formula & space group & theory & excess enthalpy over a mechanical mixture of Pm-3m VRu and Pm-3m ZrRu [meV per atom] & VRH Poisson's ratio & polycrystalline longitudinal sound velocity [km s⁻¹] & polycrystalline transverse sound velocity [km s⁻¹] & Debye temperature from elastic wave velocities [K] \\
\hline
Ru4V3Zr & Im-3m & PBEsol & 85.47 & 0.337 & 6.101 & 3.028 & 419.0 \\